Calculated properties

At the r²SCAN level, Cu3Au-type PdCu3 (+0.75% [110] uniaxial strain) shows a strain energy per atom of 0.284 meV atom⁻¹ and a uniaxial stress σ (positive in tension) of 1.099 GPa. According to GGA-PBEsol, Hf5Os4Co in P4/mmm ((001) biaxial strain, ε = +1.5%) (remark: doubtful) has a strain energy per atom of 10.21 meV atom⁻¹. At the EAM (force field) level, Co2Pt2Cu3 in C2/m ((001) biaxial strain, ε = -0.75%) shows a strain energy per atom of 1.091 meV atom⁻¹ and an average in-plane normal stress (+ tensile, − compressive) of -1.930 GPa. According to r²SCAN, chalcopyrite AgAlS2 in I-42d (-2% biaxial strain in the (100) plane) has a strain energy per atom of 3.718 meV atom⁻¹ and an average in-plane normal stress (+ tensile, − compressive) of -1.388 GPa. According to MACE-MPA-0 (machine-learned potential), a 2D sheet of Ge2Bi2Se5 (in-plane ε_xx = ε_yy = +0.5%) has a strain energy per atom of 0.308 meV atom⁻¹ and a mean normal membrane stress (tension positive) of 0.607 N/m. At the r²SCAN level, BaTl2Se2O8 in R-3m (sheared by +5.4% between the [0001] and [11-20] axes) shows a strain energy per atom of 2.198 meV atom⁻¹ and a shearing stress of 0.751 GPa. According to r²SCAN, Cd7STe6 in R3m ((0001) biaxial strain, ε = -0.5%) has a strain energy per atom of 0.524 meV atom⁻¹ and an average in-plane normal stress (+ tensile, − compressive) of -0.370 GPa. According to r²SCAN, germanium diselenide in I-42d ((110) biaxial strain, ε = -1.5%) has a strain energy per atom of 1.547 meV atom⁻¹ and an average in-plane normal stress (+ tensile, − compressive) of -0.592 GPa. At the GGA-PBEsol level, KTaO3 in Pm-3m (+1% biaxial strain in the (110) plane, other dimensions held) shows a strain energy per atom of 3.446 meV atom⁻¹ and an average in-plane normal stress (+ tensile, − compressive) of 4.638 GPa. At the MACE-MPA-0 (machine-learned potential) level, Fe2CrCSn in P4/mmm ((001) biaxial strain, ε_∥ = +2%, ε_⊥ = 0) shows a strain energy per atom of 11.72 meV atom⁻¹ and an average in-plane normal stress (+ tensile, − compressive) of 7.396 GPa. According to PET-OMAD-S+D3(BJ) (machine-learned potential), Ba2ZnF6 in I4/mmm ((110) biaxial strain, ε_∥ = -3%, ε_⊥ = 0) has a strain energy per atom of 13.21 meV atom⁻¹ and an average in-plane normal stress (+ tensile, − compressive) of -5.225 GPa. At the PET-OMAD-S (machine-learned potential) level, ordered Cd0.125Hg0.125Zn0.75Te in Cm (-1.5% [010] uniaxial strain) shows a strain energy per atom of 1.071 meV atom⁻¹ and a uniaxial stress σ (positive in tension) of -0.780 GPa.